DFT results

At the RPBE ΔSCF on r2SCAN+rVV10 geometries level, a surface Pd atom (bonded to 9 Pd, and to Si of the adsorbate; level with the adsorbate-free surface's top heavy atom; one of 2 alike) beside reacted SiH2I2 (split into SiH (on Pd), H (on Pd) and 2 × I (on Pd)) on clean Pd(111) (adsorption density 0.95 nm⁻²) (remark: its lab check passed, but had no case like this; other products may be lower) shows a Pd 3d5/2 core-level binding energy (CLBE, Fermi-level reference, aligned to one measured peak) of 335.76 eV and a XPS chemical shift of Pd 3d5/2 from the substrate component of 0.67 eV.